DD-PBE0 on HSE06 geometries run on alpha-Al2O3 (R-3c), C on O's site next to Y on Al's site, charge 0, spin 1, about C1 symmetry, nucleus: Al with 5 O at 1.84 to 2.02 Å and 1 C at 2.10 Å, 2.1 Å from the atom with the most spin (remark: the isotropic part lacks core polarization) finished: ²⁷Al isotropic hyperfine coupling constant = 31.2 MHz, axial part b of the aluminum-27 hyperfine interaction (A∥ = A_iso + 2b) = 5.71 MHz
r2SCAN+rVV10//rev-vdW-DF2 run on transfer of one hydrogen atom from CH3CH(CH3)OH* to the surface, leaving CH3C(CH3)OH*, on Ir(111) initially covered with 1.9 EtCp groups/nm², in-plane cell area 1.61 nm² (remark: the same calculation in rev-vdW-DF2 missed its lab check on clean surfaces' barriers) finished: intrinsic activation energy of the surface step, from the adsorbed reactant = 0.82 eV
r2SCAN+rVV10 run on clean Ru(0001), band of the rock of CH3 bonded to C (mixed with the O-C stretch of CH bonded to two C and O; the 2nd highest in wavenumber of 4 such; one mode per cell) at the reacting site after the step AlMe2(OiPr) → AlMe(OiPr)* + Me*, in-plane cell area of 1.0 nm² (remark: not checked against measurements; the product may have lower forms) finished: out-of-plane IR intensity per cell = 9.7 km/mol
r2SCAN+rVV10//rev-vdW-DF2 run on reaction TaH3(cyclo[CCHCHCHCH])(Cp)* → TaH3(Cp)* + cyclo[CCHCHCHCH]* on N-terminated ε-TaN(10-11) (remark: this method puts whole depositions too far uphill; an adsorbate's ring lies on the surface, and has nearly left its metal) finished: ΔE_rxn (species adsorbed separately) = -0.27 eV
PBEsol ΔSCF on r2SCAN geometries run on monoclinic hafnium dioxide, C replacing O complexed with Cu in an interstitial position (C_O–Cu_i), charge -1, on the O site with 4 Hf at 2.14 to 2.25 Å, atom: Hf with 6 O at 2.10 to 2.38 Å, 1 C at 2.16 Å and 1 Cu at 2.57 Å, 2.2 Å from the defect (remark: such values missed their lab check, which had only other elements; the frozen core may make Hf's shifts 10 to 20% too large) finished: Hf 4f core-electron binding energy shift (ΔCEBE) relative to the pristine lattice = -1.15 eV
r²SCAN run on rutile SnO2 (P42/mnm), Ni on Sn's site, in its lowest form at each charge (remark: the spin is unsure; not checked against measurements) finished: charge-state transition level (2-/-) referenced to the VBM = 1.53 eV, pressure coefficient of ε(-1/-2) − EV = 31 meV/GPa, pressure dependence of the (-1/-2) level depth below EC, d(EC − ET)/dP = 23 meV/GPa
HSE06//r2SCAN+rVV10 run on otherwise bare amorphous InGaZnO4 slab carrying 12.0 adsorbed HCl per nm², removal of one surface atom as GaCl3(g), surface area of 1.16 nm² per cell (remark: not checked against measurements; a rebuilt layer, which a real surface needn't reach; an upper bound; one patch of a glass that a learned potential made) finished: ΔE_removal at the most favorable site found, with any ligands drawn from the surface = 2.26 eV
PBEsol run on Ge(100)-(2×1), with one OH and one H on each dimer, and every OH on the same side of the row, band of the O-H stretch of OH bonded to Ge (one mode per cell) at the reacting site after the step O-H* + HfCl4 → O-HfCl3* + HCl, 1.3 nm² cell (remark: the product may have lower forms) finished: vibrational frequency in the harmonic approximation = 3668 cm⁻¹
rev-vdW-DF2 run on clean Al(111), band of the Al-O stretch of O bonded to Al and Mo (mixed with the antisymmetric Al-O stretch of O bonded to three Al; one mode per cell) at the reacting site after the step MoO2Cl2 → MoOCl2* + O*, in-plane cell area of 1.1 nm² (remark: such values missed their lab check in r2SCAN+rVV10; the product may have lower forms) finished: vibrational frequency in the harmonic approximation = 614 cm⁻¹
LDA run on indium- and tantalum-doped TiO2 anatase (1 In and 1 Ta in place of titanium in 16 formula units), most stable configuration found, fully relaxed cell, orthorhombic Pmm2, parent anatase axes with a ≤ b (remark: the same calculation in r2SCAN+rVV10 missed its lab check; functionals disagree on whether it's polar) finished: frequency of the soft mode polarized along a = 40 cm⁻¹, soft-mode wavenumber along b = 107 cm⁻¹, soft-mode frequency along the c axis = 316 cm⁻¹, soft-mode fraction of the ionic dielectric tensor component ε_ion,aa = 0.41, soft-mode fraction of the ionic dielectric constant along b = 0.14, soft-mode fraction of the ionic dielectric constant along c = 0.23
DD-RSH-CAM run on Al8SbAs7 (F-43m), vanadium (V, which isn't a vacancy) on Al's site, an ordered alloy, on the 16e site with 3 As + 1 Sb neighbours at a mean 2.49 Å finished: distance between V and its nearest neighbor As in the 0 charge state = 2.49 angstrom, distance of the V atom from the lattice site, charge 0 = 0.07 angstrom, distance between V and its nearest neighbor As in the -1 charge state = 2.55 angstrom, distance of the V atom from the lattice site, charge -1 = 0.23 angstrom
HSE06 + one-dimensional multiphonon theory run on 4H-silicon carbide, vanadium replacing Si complexed with H in an interstitial position, at a hexagonal (h) Si lattice site, total spin moment 2 μB in the 0 charge state and 1 μB in the -1 charge state, a metastable rather than ground state in the 0 charge state (remark: a lower electronic state was found; one vibration describes it poorly; such values missed their lab check badly, and real capture can be far faster) finished: direct multiphonon electron capture cross-section at 300 K, charge state 0 = 8.2e-16 cm², direct multiphonon electron capture cross-section at 150 K, charge state 0 = 9.6e-17 cm², direct multiphonon electron capture cross-section at 450 K, charge state 0 = 2.1e-15 cm², nonradiative electron capture coefficient at 300 K, direct multiphonon emission, for a center initially in charge state 0 = 1.6e-08 cm³/s, local Arrhenius activation energy of the electron-capture cross-section σn at about 300 K, trap charge 0 before capture = 0.08 eV
rev-vdW-DF2 run on crystalline Bi(O2CCF3)3, molecules joined by long bonds, space group P21/c, 4 formula units per primitive cell finished: average Bi-O bond distance = 2.407 angstrom, shortest intermolecular fluorine–carbon contact distance = 2.98 angstrom, shortest intermolecular oxygen–carbon contact distance = 3.11 angstrom, shortest intermolecular fluorine–oxygen contact distance = 2.83 angstrom, shortest intermolecular bismuth–oxygen contact distance = 2.41 angstrom
HSE06 run on nitrogen-decorated oxygen vacancy close to the a-Al2O3/bixbyite-In2O3(001) interface, in the amorphous Al2O3, 5.2 Å away from interface 1 (remark: one site in one model; the passivant doesn't stay bonded at the defect; its depth differs with its charge) finished: M_tot (spin) for charge state +5 = 0.00 Bohr magnetons, nearest-neighbour distance of the N atom (N–O), q = +5 = 1.148 angstrom, IAO charge of the N atom, charge state +5 = 0.35 e
HSE06 run on wurtzite gallium(III) nitride (P63mc, No. 186), Au in an interstitial position (Au_i), charge 0, spin 1/2, about C1 symmetry, nucleus: N with 4 Ga at 1.91 to 1.97 Å, 1.91 Å from the atom with the most spin finished: nitrogen-14 hyperfine interaction tensor eigenvalue closest to zero = 27.0 MHz, ¹⁴N HFC principal value Aii (second largest in magnitude) = 27.2 MHz, principal ¹⁴N hyperfine coupling constant of largest magnitude = 40.1 MHz, core-polarization contribution to the ¹⁴N isotropic hyperfine coupling constant = -3.81 MHz
HSE06 run on rutile titania, Re replacing Ti (Re_Ti) (remark: spin-orbit coupling matters here, and is left out; a charge may not be stable; less sure for a partly filled d or f shell; the host's gap is unsure) finished: charge-state transition level (0/+) referenced to the VBM = 2.38 eV, donor ionization energy (0/+) = 1.04 eV
optB86b-vdW on r2SCAN geometries run on MoP (P-6m2), dissolved Sc, rich limits set by the pure elements or spontaneous vacancies, ignoring other compounds (remark: the same calculation in r2SCAN missed its lab check; this route is in doubt) finished: Q (V_Mo mechanism, equilibrium, Mo-rich, from the most stable site) = 6.11 eV, equilibrium activation energy Q for diffusion via Mo vacancies in the P-rich limit, measured from its lowest-energy site = 4.74 eV
RPBE on r2SCAN geometries run on interstitial Ge in amorphous Ru70Ta30, initial guess: largest voids, structure relaxed, mean across sites (remark: the same calculation in r2SCAN missed its lab check; a learned potential made the glass; other atoms move most in some hops; single hops understate the barrier to diffusion) finished: migration barrier of the lowest-energy single hop, relative to its starting site = 1.22 eV
r²SCAN run on a-InGaZnO (In:Ga:Zn = 3:1:1), O atom (bonded to 2 In and 1 Ga; 3.86 Å from the defect) at interstitial H (charge +1; as a hydroxyl; nearest metals In at 2.4 Å, Zn at 2.6 Å, In at 2.6 Å, In at 2.9 Å and Ga at 3.0 Å) (remark: not checked against measurements; a learned potential made the glass; without the cell's charged background, about 0.2 eV higher per unit of positive charge; with the core hole its sign may differ) finished: O 1s XPS binding energy shift (initial-state approximation) referenced to the mean of all O sites in the defect-free film = 0.11 eV, defect-induced initial-state shift in the O 1s binding energy of the same atom = 0.08 eV
r2SCAN+rVV10 run on a free-standing (110) film of 6 cation layers cut from tetragonal (P42/nmc) Hf0.5Zr0.5O2, indexed on a 3.6 × 3.6 × 5.2 Å cell, Hf and Zr in alternate planes, with 2 HCl taken up on each face per 26 Å² cell (remark: not checked against measurements; the bare film is only metastable; it may have no barrier to the lower form; only metastable) finished: average adsorption energy E_ads per HCl molecule, referenced to the clean slab (negative if favourable) = -1.802 eV
LAK ΔSCF on r2SCAN geometries run on TiN(111)/Hf0.5Zr0.5O2/TiN(111) heterostructure with an orthorhombic Hf0.5Zr0.5O2 layer, Ti atom (bonded to 1 H at 1.82 Å and 3 N at 2.05 to 2.11 Å; bonded to the added H; in the electrode's outer plane that the polarization points towards) at interstitial H (1.8 Å into the orthorhombic Hf0.5Zr0.5O2 from the electrode's outer plane that the polarization points towards) in a stack (remark: atoms' shifts narrowly missed their lab check; one small model of the interface; the stack's own moments are left out) finished: Ti 2p3/2 XPS peak position in binding energy (EF = 0, calibrated to one measured peak) = 454.54 eV, Ti 2p core-electron binding energy (CEBE) minus its mean inside the electrode without the defect = -0.44 eV
r2SCAN+rVV10 run on fluorinated β-Ga2O3(010) with 11.6×10¹⁴ F/cm², ligand transfer F* + CH3COCl → Cl* + CH3COF, which hands Cl to a top Ga atom (originally bonded to 3 F and 2 O), surface area of 1.37 nm² per cell (remark: not checked against measurements; the ligand ends on another atom; the surface is metastable, as it has a lower form) finished: ΔE (separated reactants → separated products) = -0.49 eV
PBEsol + harmonic transition-state theory on rescaled r2SCAN geometries and vibrations run on IrO2 (P42/mnm), Ar migration by the interstitial mechanism, in the slowest direction, within the (001) plane (remark: not checked against measurements; the small cell strains the saddle, raising its energy; most of the impurity would be trapped at vacancies, so a measured diffusivity would be lower) finished: common logarithm of the diffusion constant in m² s⁻¹ at 100 °C = -43.4, common logarithm of the diffusion constant in m² s⁻¹ at 400 °C = -26.8, common logarithm of the diffusion constant in m² s⁻¹ at 800 °C = -19.2, effective activation energy of diffusivity, −kB d(ln D)/d(1/T), at 400 °C = 2.76 eV, log10 of the diffusion pre-exponential factor D0 (m²/s) at 400 °C = -6.2
BEEF-vdW on rev-vdW-DF2 geometries run on bare CoSi2(111), ending in a Si-Co-Si trilayer, ordered monolayer of the carboxylic acid C7H6O2 (R-COOH → RCOO* + ½ H2, R = phenyl), areal density 3.28 nm⁻², 2-molecule supercell (remark: this kind of calculation missed its lab check; such changes were mostly too negative) finished: work function difference (coated minus uncoated) = -2.29 eV